DFT results

formula  case  functional  remark  result
Si(100)-(2×1), with one F on each dimer atom  etch step (*Si)SiF3 + HCl(g) → *SiH + SiClF3(g) (HCl breaking the last Si-Si back bond; once the site has reacted with 2 F2), 1.18 nm² cell  r²SCAN+rVV10  -  change Δp in the outward component of the cell's electric dipole moment from the starting surface to the activated complex -0.10 e Å; q_Hirshfeld(reacting Cl, TS) -0.09 e; q_Hirshfeld(reacting H, TS) -0.03 e
β-phase Si3N4 (0001) surface functionalized with NH2 at 6.0 groups/nm² and NH at 6.0 groups/nm²  etch step (*N)2(*NH)SiF + HCl(g) + NH3(g) → (*N)2SiClF···*NH2 + NH3(g) (HCl adding across the Si-N back bond (to *NH), with NH3 as the proton's relay), 1.50 nm² cell  r²SCAN+rVV10  -  dipole moment change Δμ_z per cell (z pointing out of the surface, after minus before the step, any volatile product removed) -0.19 e Å
amorphous SiO2 with 2.1 OSiMe3 and 2.1 OH per nm²  etch step (*O)3Si(OH) + H2O(g) → (*O)2Si(OH)2 + *OH (H2O breaking the Si-O back bond), at the Si that starts bonded to O at 1.60, O at 1.61, O at 1.62 and O at 1.65 Å, whose 1.65 Å bond breaks, 1.45 nm² cell  r²SCAN+rVV10  one patch of a glass that a learned potential made; one site of one small amorphous model  dipole change Δμ per cell along the outward surface normal (adsorbed-product state minus starting surface) 0.44 e Å
Ge(110):H (1 H per top Ge)  etch step (*Ge)(*GeH)2GeF + HF(g) + HF(g) → (*Ge)(*GeH)GeF2 + *GeH2 + HF(g) (HF breaking the Ge-Ge chain bond, with a second HF as the proton's relay), 1.36 nm² cell  r²SCAN+rVV10  -  change Δp in the outward component of the cell's electric dipole moment from the starting surface to the activated complex -0.41 e Å; dipole moment change Δμ_z per cell (z pointing out of the surface, after minus before the step, any volatile product removed) -0.08 e Å